DFT results

| crystal | space group | system | theory | remark | electronic DOS in a window of about ±0.2 eV centered on the Fermi energy [states/eV per atom] |
|---|---|---|---|---|---|
| SnSi2C3 | Imm2 | two-dimensional crystal, 2-layer-thick film | DFT (LDA) | - | 0.223 |
| FeSe | P4/nmm | two-dimensional crystal, 2-layer-thick film | revPBE | doubtful | 0.731 |